DFT results

crystal, symmetry, case, theory, remark, density of states within about 0.2 eV of the Fermi level [states/eV per atom]
PdNi2P, Cmcm, "(001) surface, 13.0 Å film", HSE06, -, 0.341
Ta4W4Mo3, C2/m, "(100) surface, 14.3 Å film", PBEsol, -, 0.710
Ca3AgIn2, "P4/mmm, tetragonal", "(1 1 0) slab, 13.1 Å thick", HSE06, doubtful, 0.422
CuGaGe, "F-43m, cubic", "(1 1 0) slab, 6.1 Å thick", PBEsol, -, 0.505